Calculated properties

O on N's site next to Ti on Al's site in wurtzite AlN [P63mc] (charge -1, spin 3/2, about C1 symmetry, nucleus: Al with 1 O at 1.80 Å and 3 N at 1.86 to 1.88 Å, 3.21 Å from the atom with the most spin) was studied in HSE06 (remark: the isotropic part lacks core polarization), where its isotropic hyperfine parameter a for ²⁷Al equals 8.31 MHz and its ²⁷Al anisotropic hyperfine constant b (A∥ = a + 2b) equals 0.57 MHz.